A 2D slab of Mo1 S10 Ta2 W2 was studied in optPBE-vdW, where its E_vac − E_VBM equals 5.96 eV.

Ge2 Si2 Sn1 (110) (C2/m) (hydrogen-terminated film, 8.0 Å thick) was studied in LDA, where its E_vac − E_VBM equals 4.91 eV.

Within PBEsol, CuPt-ordered InGaSb2 (11-20) (R3m) (4.5 Å thick film) is found to have an E_vac − E_VBM of 4.85 eV.

Within r²SCAN, the (010) surface of InGaSe3 (Cc) (17.9 Å film) is found to have an E_vac − E_VBM of 6.05 eV.

The (010) surface of Pb3S2Se (P21/m) (12.0 Å film) was studied in PBEsol, where its E_vac − E_VBM equals 4.40 eV.

A 2D slab of Bi1 Sb1 Se1 Te2 (Cm) (1L nanosheet) was studied in rVV10, where its E_vac − E_VBM equals 5.31 eV.

In1 Na1 Se2 (11-20) (R-3m) (6.0 Å thick film) was studied in PBEsol, where its E_vac − E_VBM equals 4.70 eV.

Ag1 Sn1 Te3 Y1 (110) (P21/m) (7.6 Å thick film) was studied in LDA, where its E_vac − E_VBM equals 5.24 eV.

Within HSE06, the (11-20) surface of ScInS2 (P63/mmc) (7.3 Å film) is found to have an E_vac − E_VBM of 4.83 eV.

Within HSE06, Cd1 Sb2 Sr2 (100) (Cmc21) (4.7 Å thick film) is found to have an E_vac − E_VBM of 4.18 eV.

Ag1 S2 Y1 (001) (P-421m) (4.1 Å thick film) was studied in optB86b-vdW, where its E_vac − E_VBM equals 6.09 eV.

Cd3 S5 Zn2 (100) (C2) (8.9 Å thick film) was studied in PBEsol, where its E_vac − E_VBM equals 6.04 eV.

alpha-HGaO2 (010) (5.9 Å thick film) was studied in r²SCAN, where its E_vac − E_VBM equals 7.63 eV.

Within r2SCAN+rVV10, a sheet of PdSeICl (P-1) (1 layer) is found to have an E_vac − E_VBM of 6.04 eV.

Within BEEF-vdW, a 2D slab of S3 Te1 W2 (C2/m) (1L nanosheet) (remark: doubtful) is found to have an E_vac − E_VBM of 6.12 eV.

Ca1 I4 Tl2 (100) (C2/m) (6.5 Å thick film) was studied in optB88-vdW, where its E_vac − E_VBM equals 5.88 eV.

Within PBEsol, Cl6 Pt1 Tl2 (111) (Fm-3m) (11.2 Å thick film) is found to have an E_vac − E_VBM of 6.64 eV.

Within N12-SX, a 2D slab of Mn1 S4 Sn1 is found to have an E_vac − E_VBM of 6.87 eV.

Cd3 S2 Te2 Zn1 (11-20) (P3m1) (6.4 Å thick film) was studied in N12-SX, where its E_vac − E_VBM equals 5.98 eV.

Ag1 In1 Mg2 Se4 (010) (Cm) (8.5 Å thick film) was studied in HISS, where its E_vac − E_VBM equals 6.53 eV.

Al1 As2 In2 P1 (100) (I-4m2) (8.3 Å thick film) was studied in PBEsol, where its E_vac − E_VBM equals 5.13 eV.

Within HSE12s, a sheet of Ga2Se5 (C2/m) (1 layer) is found to have an E_vac − E_VBM of 6.03 eV.

Within r2SCAN+rVV10, the (110) surface of Fr2NaAlCl6 (Fm-3m) (7.3 Å film) is found to have an E_vac − E_VBM of 6.81 eV.

Within HISS, the (010) surface of CdZn4Se2Te3 (Cm) (8.5 Å film) is found to have an E_vac − E_VBM of 6.25 eV.

The (11-20) surface of GaAl3P2As2 (P3m1) (3.9 Å film) was studied in r²SCAN, where its E_vac − E_VBM equals 6.00 eV.

Within HISS, a sheet of MnCr2O8 (P-3) (2 layers) is found to have an E_vac − E_VBM of 10.49 eV.

Within HSE06, Bi1 F3 (100) (Cmcm) (9.5 Å thick film) is found to have an E_vac − E_VBM of 8.02 eV.

Within vdW-DF3-opt1, Ca1 Ge1 Zn1 (11-20) (P63/mmc) (8.5 Å thick film) is found to have an E_vac − E_VBM of 3.75 eV.

The (11-20) surface of InSiO3 (P-31m) (7.1 Å film) was studied in PBEsol, where its E_vac − E_VBM equals 7.05 eV.

A 2D slab of S2 Sb2 Se1 was studied in r2SCAN+D4, where its E_vac − E_VBM equals 5.31 eV.

A 2D slab of Ca1 O3 Sn2 (Pnma) (number of layers: 2) was studied in TPSS, where its E_vac − E_VBM equals 4.83 eV.

Within PBEsol, the (010) surface of KCN (Cc) (10.9 Å film) is found to have an E_vac − E_VBM of 5.95 eV.